Calculated properties

At the ωB97M(2)//PBE0-D3(BJ) level, the gas-phase reaction P(NMe2)3 → PH(NMe2)2 + MeN=CH2 (remark: not checked against measurements) shows a reaction enthalpy at 298 K of 116.0 kJ/mol.

According to RPBE//PBE0-D3(BJ), the gas-phase reaction TiF3 → TiF2 + F has a reaction enthalpy at 298 K of 617.6 kJ/mol.

According to ωB97M-V//ωB97X-D3(BJ), the addition reaction MoOF₄ + BCl₃ → Mo(BCl₂O)ClF₄ in the gas phase (remark: not checked against measurements) has a reaction enthalpy at 298 K of 20.3 kJ/mol, a Gibbs energy of reaction at 100 °C and 1 bar of 73.9 kJ/mol, a Gibbs energy of reaction at 200 °C and 1 bar of 89.4 kJ/mol, a Gibbs energy of reaction at 300 °C and 1 bar of 104.9 kJ/mol and a Gibbs energy of reaction at 400 °C and 1 bar of 120.3 kJ/mol.

At the ωB97M-V//PBE0-D3(BJ) level, the gas-phase reaction CH3N(CH3)CH2CHNCH3 → CH3NCHCH2 + N(CH3)2 (remark: not checked against measurements) shows a reaction enthalpy at 298 K of 278.5 kJ/mol.